First-principles data

compound & system & theory & remark & result \\
\hline
1 ML H(fcc)/Ru(0001) & reaction Hf(NEtMe)4 → Hf(NEtMe)3* + NEtMe* (Hf(NEtMe)4 = tetrakis(ethylmethylamido)hafnium), 1.01 nm² supercell & optB88-vdW//r²SCAN+rVV10 & r2SCAN+rVV10 missed its lab check on barriers; a lower path may exist; crowded by its periodic images & barrier height measured from the adsorbed state 1.34 eV; E$_{TS}$ relative to the separated reactants -0.09 eV \\
Cu (111), bare & reaction [C5H4N]* + Ru(chd)(CO)3 → [C5H4N]Ru(chd)(CO)2* + CO (Ru(chd)(CO)3 = tricarbonyl(1,3-cyclohexadiene)ruthenium) at a full inhibitor layer of pyridine (bound by pyridine → C5H4N* + ½ H2; 4.7 per nm²), 1.48 nm² supercell & optB88-vdW//r²SCAN+rVV10 & not checked against measurements; a surface atom is drawn up, over an unknown barrier; from a constrained structure, not a true saddle & E$_{TS}$ relative to the separated reactants 2.48 eV; barrier height measured from the adsorbed state 3.06 eV \\
amorphous HfO$_2$ surface bearing 6.7 OH groups per nm² & tetrakis(dimethylamido)hafnium adsorbed on a full inhibitor layer of butyltrihydroxysilane (bound by Si(nBu)(OH)3 + OH* → SiC4H11O3* + H2O; 4.2 per nm²), 1.19 nm² supercell & transition-state theory on optB88-vdW//r²SCAN+rVV10 & not checked against measurements; one patch of a glass that a learned potential made; the reference layer relaxed to a lower form; with estimated vibrations & k$_B$ T² d ln k$_{des}$/dT for molecular desorption at 250 °C 0.89 eV; log10 of the rate constant for non-dissociative desorption in s⁻¹ at 150 °C 8.5; log10 of the rate constant for non-dissociative desorption in s⁻¹ at 250 °C 10.5; log10 of the rate constant for non-dissociative desorption in s⁻¹ at 350 °C 11.9 \\
W (110), bare & reaction Hf(NMe2)4 → Hf(NMe2)3* + NMe2* (Hf(NMe2)4 = tetrakis(dimethylamido)hafnium) at a full inhibitor layer of acetone (bound by acetone → C3H5O* + ½ H2; 4.7 per nm²), 1.48 nm² supercell & optB88-vdW//r²SCAN+rVV10 & not checked against measurements; a structure isn't fully relaxed; from a constrained structure, not a true saddle & E$_{TS}$ relative to the separated reactants 2.65 eV; barrier height measured from the adsorbed state 3.61 eV; change in transition-state energy on inhibition, inhibited minus uninhibited, most favourable site on each surface 5.61 eV \\
Mo (110), bare & reaction Ta(NtBu)(NMe2)3 → Ta(NtBu)(NMe2)2* + NMe2* (Ta(NtBu)(NMe2)3 = (tert-butylimido)tris(dimethylamido)tantalum) at a full inhibitor layer of (dimethylamino)trimethylsilane (bound by SiMe3(NMe2) → SiC5H14N* + ½ H2; 2.0 per nm²), less one molecule per cell,, surface cell area 1.54 nm², p = 10 Pa & transition-state theory on optB88-vdW//r²SCAN+rVV10 & not checked against measurements; with estimated vibrations & Arrhenius activation energy of the reaction from the adsorbed state at 250 °C 0.79 eV; common logarithm of the forward reaction rate coefficient (per second, from the adsorbed state) at 250 °C 5.5; log k$_b$ (base 10, backward reaction, s⁻¹) at 250 °C 7.9; log10 of the one-way (forward) rate per site in s⁻¹ at 250 °C, with no reverse reaction 4.1 \\
amorphous SiO$_2$ surface bearing 4.1 OH groups per nm² & reaction O-[C10H23Si]* + Hf(NMe2)4 → O-Hf(NMe2)3* + [C10H23Si]NMe2 (Hf(NMe2)4 = tetrakis(dimethylamido)hafnium) at a full inhibitor layer of (dimethylamino)dimethyl(octyl)silane (bound by SiMe2(nOct)(NMe2) + H* → SiC10H23* + C2H7N; 2.8 per nm²), less one molecule per cell,, 1.45 nm² supercell & r²SCAN+rVV10 & not checked against measurements; a higher saddle may lie on the way; an unconfirmed saddle; one patch of a glass that a learned potential made; the reference layer relaxed to a lower form; the slab has a lower form & E$_{TS}$ relative to the separated reactants 1.54 eV; barrier height measured from the adsorbed state 2.41 eV \\
amorphous Si$_3$N$_4$ with 4.3×10¹⁴ cm⁻² NH$_2$ and 4.3×10¹⁴ cm⁻² NH & reaction Si(NCO)4 → SiC4N4O4* (in which the surface's Si-N bond parts), surface cell area 1.16 nm², p = 10 Pa & transition-state theory on HSE06-D3(BJ)//r²SCAN+rVV10 & r2SCAN+rVV10 missed its lab check on sticking probabilities; its edge-sharing tetrahedra may be unusually reactive; one patch of a glass that a learned potential made; the adsorbed and transition states count from slightly different forms of the surface; the reference surface relaxed to a lower form; the slab has a lower form; the surface rearranged as it relaxed; with estimated vibrations & common logarithm of the forward reaction rate coefficient (per second, from the adsorbed state) at 250 °C 4.2 \\
TiN(111) covered by a complete O layer continuing the N sublattice, with H on one third of the O atoms & reaction Ru(cymene)(chd) → C16H21Ru* + H* (by C-H scission; Ru(cymene)(chd) = (1,3-cyclohexadiene)(p-cymene)ruthenium), 0.93 nm² supercell & r²SCAN+rVV10 & this method missed its lab check on barriers; crowded by its periodic images & barrier height measured from the adsorbed state 3.15 eV; E$_{TS}$ relative to the separated reactants 1.79 eV \\
product state of O-H* + MoCp2H2 → O-MoH(C$_5$H$_5$)$_2$* + H$_2$ on a-TiO$_2$ at 4.1 OH nm⁻² & H2 adsorbed, 1.46 nm² supercell & transition-state theory on optB88-vdW//r²SCAN+rVV10 & not checked against measurements; one patch of a glass that a learned potential made & k$_B$ T² d ln k$_{des}$/dT for molecular desorption at 250 °C 0.03 eV; log10 of the rate constant for non-dissociative desorption in s⁻¹ at 150 °C 12.0; log10 of the rate constant for non-dissociative desorption in s⁻¹ at 250 °C 12.1; log10 of the rate constant for non-dissociative desorption in s⁻¹ at 350 °C 12.1; log10 of the rate constant for non-dissociative desorption in s⁻¹ at 450 °C 12.1 \\
a-MoO$_3$ surface (4.1 OH nm⁻²) representing the native oxide of molybdenum & reaction Ru(EtCp)2 → C14H17Ru* + H* (by C-H scission; Ru(EtCp)2 = bis(ethylcyclopentadienyl)ruthenium) at a full inhibitor layer of acetic acid (bound by AcOH + OH* → C2H3O2* + H2O; 4.1 per nm²), surface cell area 1.46 nm², p = 10 Pa & transition-state theory on r²SCAN+rVV10 & not checked against measurements; a structure isn't fully relaxed; its electronic state is in doubt; one patch of a glass that a learned potential made; other bonds change too; the reference layer relaxed to a lower form; with estimated vibrations & Arrhenius activation energy of the reaction from the adsorbed state at 250 °C 0.48 eV; log10 of the forward prefactor in s⁻¹ at 250 °C, with the adsorbed state as the initial state 12.3; common logarithm of the forward reaction rate coefficient (per second, from the adsorbed state) at 250 °C 7.7; log10 of the one-way (forward) rate per site in s⁻¹ at 250 °C, with no reverse reaction -0.8 \\
bare Cu(111) versus amorphous SiO2 with 4.1 OH per nm² & initial uptake of Si(NCO)4 with no inhibitor, precursor at 10 Pa & transition-state theory on optB88-vdW//r²SCAN+rVV10 (no better than guessing on published processes) & r2SCAN+rVV10 missed its lab check on sticking probabilities; first steps on ideal surfaces, not a film's selectivity; one patch of a glass that a learned potential made; the reference surface relaxed to a lower form; the slab has a lower form; this approach missed its lab check on selectivity; uptake on Cu(111) may be too high & log10 of the relative uptake rate on Cu(111) versus SiO$_2$ at 150 °C -3.2 \\
amorphous Al2O3 with 7.2 OH per nm² & reaction Si2H6 → SiH2(SiH3)* + H* (with one of the surface's OH pulled off it and onto the Si, so that the unit has no bond to the surface), 1.11 nm² cell & ωB97M-V//r²SCAN+rVV10 & r2SCAN+rVV10 missed its lab check on barriers; a lower path may exist; one patch of a glass that a learned potential made; the saddle may be that of another motion; the slab has a lower form & E$_{TS}$ relative to the separated reactants 0.85 eV \\